{"formula": "FeIrLuB₂", "sg": "I4̄m2, no. 119", "xc": "DFT-r2SCAN", "ρ [g/cc]": 11.75, "average nearest-neighbour interatomic distance [Å]": 2.251, "a [Å]": 3.718, "unit-cell parameter c [Å]": 9.089, "⟨d⟩ from the Lu site to its 16 NNs [Å]": 2.943}
{"formula": "Zr2Cd3Ga", "sg": "Fmmm", "xc": "DFT-r2SCAN", "ρ [g/cc]": 8.012, "average nearest-neighbour interatomic distance [Å]": 2.814, "a [Å]": 6.457, "unit cell dimension b [Å]": 9.352, "unit-cell parameter c [Å]": 16.18, "⟨d⟩ from the Cd site to its 3 NNs [Å]": 2.711}
{"formula": "SnZrCu₄Te₆", "sg": "Cm, no. 8", "xc": "DFT-r2SCAN", "ρ [g/cc]": 5.914, "average nearest-neighbour interatomic distance [Å]": 2.611, "a [Å]": 7.532, "unit cell dimension b [Å]": 12.90, "unit-cell parameter c [Å]": 7.516, "∠(a, c) of the conventional cell [°]": 108.9}
{"formula": "Y₂LaCaTe₄", "sg": "Imma, no. 74", "case": "Imma order with 62% unlike pairs", "xc": "DFT-r2SCAN", "ρ [g/cc]": 5.755, "average nearest-neighbour interatomic distance [Å]": 3.142, "a [Å]": 8.889, "unit cell dimension b [Å]": 12.61, "unit-cell parameter c [Å]": 8.930}
{"formula": "ZnHg₄SeTe₄", "sg": "Cm, no. 8", "xc": "DFT-PBEsol", "ρ [g/cc]": 7.604, "average nearest-neighbour interatomic distance [Å]": 2.676, "a [Å]": 14.84, "unit cell dimension b [Å]": 4.489, "unit-cell parameter c [Å]": 10.96, "∠(a, c) of the conventional cell [°]": 119.4}
{"formula": "SnCl₂F", "sg": "I4/mmm, no. 139", "xc": "DFT-HSE06", "ρ [g/cc]": 2.892, "average nearest-neighbour interatomic distance [Å]": 2.258, "a [Å]": 7.438, "unit-cell parameter c [Å]": 8.660, "⟨d⟩ from the Sn site to its 2 NNs [Å]": 2.165}
{"formula": "MgAu₂Gd", "sg": "Fm3̄m, no. 225", "xc": "DFT-PBEsol", "ρ [g/cc]": 11.71, "average nearest-neighbour interatomic distance [Å]": 2.982, "a [Å]": 6.886, "⟨d⟩ from the Mg site to its 8 NNs [Å]": 2.982}
{"formula": "Ta₇Ge", "sg": "I4/mmm, no. 139", "xc": "DFT-PBEsol", "ρ [g/cc]": 16.04, "average nearest-neighbour interatomic distance [Å]": 2.804, "a [Å]": 4.612, "unit-cell parameter c [Å]": 13.04, "Ta-site bond distance averaged over the first neighbor shell [Å]": 2.954}
{"formula": "GeSi₆C₇", "sg": "Imm2, no. 44", "xc": "DFT-HSE06", "ρ [g/cc]": 3.681, "average nearest-neighbour interatomic distance [Å]": 1.885, "a [Å]": 3.094, "unit cell dimension b [Å]": 21.67, "unit-cell parameter c [Å]": 4.376, "⟨d⟩ from the Ge site to its 4 NNs [Å]": 1.955}
{"formula": "inverse Heusler CoFe₂Ge", "case": "+2% biaxial strain in the (110) plane", "xc": "DFT-PBEsol", "ρ [g/cc]": 8.831, "average nearest-neighbour interatomic distance [Å]": 2.428, "shortest bond length from Co to its first coordination sphere [Å]": 2.426, "d_max from Co to its first coordination shell [Å]": 2.491, "out-of-plane strain normal to (110) [%]": -1.583}
{"formula": "NbSrPS₂", "sg": "P4/mmm, no. 123", "xc": "DFT-r2SCAN", "ρ [g/cc]": 4.007, "average nearest-neighbour interatomic distance [Å]": 2.624, "a [Å]": 4.841, "unit-cell parameter c [Å]": 4.874, "⟨d⟩ from the S site to its 2 NNs [Å]": 2.421}
{"formula": "Fe2Co9Cu", "sg": "P4/mmm", "xc": "DFT-PBEsol", "ρ [g/cc]": 9.211, "average nearest-neighbour interatomic distance [Å]": 2.464, "a [Å]": 3.486, "unit-cell parameter c [Å]": 10.47, "⟨d⟩ from the Co site to its 12 NNs [Å]": 2.466}
{"formula": "AgSbO", "sg": "Pnma, no. 62", "xc": "DFT-r2SCAN", "ρ [g/cc]": 6.402, "average nearest-neighbour interatomic distance [Å]": 2.083, "a [Å]": 11.23, "unit cell dimension b [Å]": 4.080, "unit-cell parameter c [Å]": 5.563, "⟨d⟩ from the O site to its 4 NNs [Å]": 2.262}
{"formula": "Co₃NiHf₈", "sg": "P4/mmm, no. 123", "xc": "DFT-r2SCAN", "ρ [g/cc]": 12.93, "average nearest-neighbour interatomic distance [Å]": 2.754, "a [Å]": 3.168, "unit-cell parameter c [Å]": 21.30, "⟨d⟩ from the Co site to its 12 NNs [Å]": 2.895}
{"formula": "Mg₂GeO₄", "sg": "I4̄2d, no. 122", "xc": "DFT-PBEsol", "ρ [g/cc]": 3.638, "average nearest-neighbour interatomic distance [Å]": 1.825, "a [Å]": 7.106, "unit-cell parameter c [Å]": 6.697, "expt.": "Mg2GeO4 (olivine, Pnma): density = 4.018 g/cm³ (298 K)"}
{"formula": "fcc Ta", "xc": "DFT-r2SCAN", "ρ [g/cc]": 16.08, "average nearest-neighbour interatomic distance [Å]": 2.978, "a [Å]": 4.212, "d_min(Ta–any atom) [Å]": 2.978, "expt.": "Ta (Im-3m): density = 16.6 g/cm³ (bulk)"}
{"formula": "Sn₂AuSb₃", "sg": "Cc, no. 9", "xc": "DFT-r2SCAN", "ρ [g/cc]": 6.545, "average nearest-neighbour interatomic distance [Å]": 2.729, "a [Å]": 7.919, "unit cell dimension b [Å]": 13.75, "unit-cell parameter c [Å]": 7.911, "∠(a, c) of the conventional cell [°]": 109.5}
{"formula": "MgCaO₄", "sg": "R3̄, no. 148", "case": "P-1 order with 50% unlike pairs", "xc": "DFT-HSE06", "ρ [g/cc]": 3.143, "average nearest-neighbour interatomic distance [Å]": 1.710, "a [Å]": 7.230, "unit-cell parameter c [Å]": 17.98}
{"formula": "TaNbV2O6", "sg": "R3", "case": "spins alternating (0001) planes", "xc": "DFT-r2SCAN", "ρ [g/cc]": 7.005, "average nearest-neighbour interatomic distance [Å]": 2.030}
{"formula": "Hf₂FeKO₆", "sg": "Amm2, no. 38", "xc": "DFT-r2SCAN", "remark": "not the ground state", "ρ [g/cc]": 6.672, "average nearest-neighbour interatomic distance [Å]": 2.063, "a [Å]": 8.087, "unit cell dimension b [Å]": 5.645, "unit-cell parameter c [Å]": 5.974, "⟨d⟩ from the Fe site to its 5 NNs [Å]": 2.085}
{"formula": "Nb₂Zr₂CN", "sg": "P3m1, no. 156", "xc": "DFT-r2SCAN", "ρ [g/cc]": 7.179, "average nearest-neighbour interatomic distance [Å]": 2.226, "a [Å]": 3.199, "unit-cell parameter c [Å]": 10.29, "⟨d⟩ from the Zr site to its 3 NNs [Å]": 2.288}
{"formula": "NbAgGe2", "sg": "P4/nmm", "xc": "DFT-r2SCAN", "ρ [g/cc]": 8.556, "average nearest-neighbour interatomic distance [Å]": 2.702, "a [Å]": 3.753, "unit-cell parameter c [Å]": 9.536, "⟨d⟩ from the Nb site to its 12 NNs [Å]": 2.947}
{"formula": "TaWCSi", "sg": "R3m", "xc": "DFT-r2SCAN", "ρ [g/cc]": 12.40, "average nearest-neighbour interatomic distance [Å]": 2.272, "a [Å]": 3.105, "unit-cell parameter c [Å]": 19.47, "⟨d⟩ from the Ta site to its 3 NNs [Å]": 2.169}
{"formula": "ordered V₃Te₀.₅Se₀.₅", "sg": "P3̄, no. 147", "xc": "DFT-r2SCAN", "ρ [g/cc]": 7.702, "average nearest-neighbour interatomic distance [Å]": 2.457, "a [Å]": 6.786, "unit-cell parameter c [Å]": 8.308}
{"formula": "Li₂GeS₃", "sg": "Imm2, no. 44", "xc": "DFT-PBEsol", "ρ [g/cc]": 2.516, "average nearest-neighbour interatomic distance [Å]": 2.267, "a [Å]": 3.686, "unit cell dimension b [Å]": 11.51, "unit-cell parameter c [Å]": 5.684, "⟨d⟩ from the Li site to its 4 NNs [Å]": 2.413}
{"formula": "Xe", "sg": "Fm3̄m, no. 225", "xc": "HSE06+D3", "ρ [g/cc]": 3.032, "average nearest-neighbour interatomic distance [Å]": 4.667, "a [Å]": 6.601, "⟨d⟩ from the Xe site to its 12 NNs [Å]": 4.667, "expt.": "a = 6.24 Å (fcc, 88 K); Xe (solid, Fm-3m): density = 3560 kg/m³ (solid)"}
{"formula": "BiInBa₂O₆", "sg": "P4/mmm, no. 123", "case": "P4/mmm order with 33% unlike pairs", "xc": "DFT-r2SCAN", "ρ [g/cc]": 7.500, "average nearest-neighbour interatomic distance [Å]": 2.255}
{"formula": "TiHfPb₂O₆", "sg": "P4/mmm, no. 123", "xc": "DFT-r2SCAN", "ρ [g/cc]": 9.310, "average nearest-neighbour interatomic distance [Å]": 2.145, "a [Å]": 4.049, "unit-cell parameter c [Å]": 8.017, "⟨d⟩ from the Hf site to its 6 NNs [Å]": 2.045}
{"formula": "OsLiSb₂O₆", "sg": "R3, no. 146", "xc": "DFT-PBEsol", "ρ [g/cc]": 7.306, "average nearest-neighbour interatomic distance [Å]": 2.033, "a [Å]": 5.525, "unit-cell parameter c [Å]": 13.84, "⟨d⟩ from the Sb site to its 6 NNs [Å]": 2.249}
{"formula": "Co₆FeMn", "sg": "Pmmm, no. 47", "xc": "DFT-PBEsol", "remark": "doubtful", "ρ [g/cc]": 9.311, "average nearest-neighbour interatomic distance [Å]": 2.443}
{"formula": "ZnBe₃S₃Te", "sg": "Pm, no. 6", "xc": "DFT-r2SCAN", "ρ [g/cc]": 3.703, "average nearest-neighbour interatomic distance [Å]": 2.214, "a [Å]": 6.051, "unit cell dimension b [Å]": 3.653, "unit-cell parameter c [Å]": 6.417, "∠(a, c) of the conventional cell [°]": 90.70}
{"formula": "Ga₅Ir₂Ba", "sg": "Immm, no. 71", "xc": "DFT-r2SCAN", "ρ [g/cc]": 8.770, "average nearest-neighbour interatomic distance [Å]": 2.575, "a [Å]": 4.231, "unit cell dimension b [Å]": 7.162, "unit-cell parameter c [Å]": 10.88, "⟨d⟩ from the Ir site to its 7 NNs [Å]": 2.517}